Task: estimate the r2SCAN+rVV10 result for Al(OH)2Br·2H2O (C2/c).
Answer: calculated energy band gap 5.44 eV

Task: estimate the r2SCAN with spin–orbit coupling result for Mg3AsP (P21/m).
Answer: spin-orbit-induced spin splitting in the valence band 0.00 meV, k-linear spin-splitting coefficient of the valence band 0.00 eV Å, spin-splitting energy ΔE (CB) 0.00 meV and k-linear conduction-band spin-splitting coefficient 0.00 eV Å

Q: What does DFT-r2SCAN give for the Ca-Eu-Rh-In compound CaEuRh₂In₄ (Amm2)?
A: The In 5s PDOS per atom integrated over occupied states is 1.1, the normalized first moment of the occupied In 5s projected density of states about EF is -5.85 eV, the In 5p PDOS per atom integrated over occupied states is 2.1 and the normalized first moment of the occupied In 5p projected density of states about EF is -2.71 eV.

Task: estimate the DFT-r2SCAN result for FeCoPt3 (P21/m).
Answer: density of states at the Fermi level 0.41 per eV per atom

Q: What does DFT-r2SCAN give for KRu2(P2O7)2 (P-1)?
A: The closest P–O contact distance is 1.50 Å, the closest Ru–O contact distance is 1.97 Å and the closest K–O contact distance is 2.53 Å.

Q: What does r2SCAN shifted to the HSE06 gap give for the barium aluminum hafnium oxide Ba₃Al₂HfO₈ (P3̄m1)?
A: The ordinary-ray index of refraction at a wavelength of 589 nm is 1.88 and the index of refraction for c-polarized light (589 nm) is 1.92.

Q: What does DFT-r2SCAN give for the lithium rhenium hydride Li₃ReH₆ (Cmc2₁)?
A: The hole effective mass along [001] is 3.3 m0, the hole mass along the b-axis is 4.6 m0 and the hole effective mass along [100] is 37 m0.

Q: What does DFT-r2SCAN give for Pd₂S₆TeV₃ (P6̄2m)?
A: The Drude plasma energy ħΩ_p is 2.23 eV, the rms Fermi velocity ⟨v_F²⟩^(1/2) is 2.52 ×10⁵ m/s, the bulk resistivity × electron mean free path is 26.8 ×10⁻¹⁶ Ω m², the min. plasma freq. is 1.34 eV, the largest principal plasma frequency is 2.56 eV and the ρλ along the most favorable axis is 21.0 ×10⁻¹⁶ Ω m².